TaZn3 (Pm-3m)
functional: PET-OMat-S (machine-learned potential)
volume: 15.1 Å³/atom

zinc blende SnGe, at p = 2 GPa
functional: PBEsol
lattice constant a: 6.039 Å
density: 5.771 g/cm³
mean distance to the nearest neighbour: 2.615 Å
shortest distance from Ge to its first shell of neighbours: 2.615 Å
longest distance from Ge to its first shell of neighbours: 2.615 Å
change in volume: -3.407 %

LaLuAl2O6 (I-42m), biaxially strained by +2% in the (001) plane
functional: MACE-MPA-0 (machine-learned potential)
energy relative to the unstrained cell: 7.637 meV/atom
mean in-plane stress, positive in tension: 5.557 GPa

Al2PSb (R3m)
functional: PBEsol
volume: 24.6 Å³/atom

V4SiSb2 (I4/mcm)
functional: PBE
lattice constant a: 9.875 Å
lattice constant c: 4.685 Å

KLaTi2O6 (Amm2), biaxially strained by +0.5% in the (001) plane
functional: HSE06
calculated smallest direct gap: 3.572 eV

Zn2HgSeTe2 (I-4m2)
functional: PET-OMAD-S (machine-learned potential)
volume: 28.1 Å³/atom

MgCr2O4 (Cmc21)
functional: vdW-DF-C09
net magnetic moment: 0.00 μB/atom